## Sc3SiS2 (Immm), neutral Si-on-S antisite, 30-atom cell, from the pure elements
DFT-HSE06 results
remark: doubtful: it includes the strain energy of another functional's geometry
defect formation enthalpy ΔH<sub>f</sub>: 2.76 eV

## tetragonal ZrTi<sub>2</sub>Pd<sub>4</sub>Sb<sub>4</sub> (I-42m)
M06-SX results
theoretical band-gap energy: 1.06 eV

## orthorhombic Mg<sub>2</sub>ZnS<sub>2</sub>Se(1 0 0) surface (Cmc2<sub>1</sub>), 6.0 Å thick
DFT-HSE06 results
theoretical band-gap energy: 3.76 eV

## monoclinic K<sub>2</sub>Li<sub>3</sub>Br<sub>5</sub> (C2/m)
TASK results
theoretical largest energy gap near the Fermi level: 7.782 eV
theoretical HOMO-LUMO energy gap ΔE<sub>HL</sub>: 7.782 eV

## scheelite-type lutetium orthovanadate, Ag<sub>V</sub>, 1 in every 4 substituted
HISS results
theoretical HOMO-LUMO energy gap ΔE<sub>HL</sub>: 2.563 eV

## MgScIr4Ga2 (P4/mmm), neutral Mg vacancy, 32-atom cell
MS1 results
average DOS within approximately ±0.4 eV of the Fermi level: 0.339 states/eV per atom

## As₂BaCrCu (I-4m2, no. 119), (1 0 0) facet, slab thickness = 6.1 Å
DFT-PBEsol results
mean NN distance: 2.544 Å
distance between the top and bottom atomic planes of the slab: 4.224 Å
minimum nearest-neighbour distance: 2.307 Å

## BeZnSi2P4 (I-4), In substituting for Zn, 1 in 5
DFT-PBEsol results
substitutional energy: 1.33 eV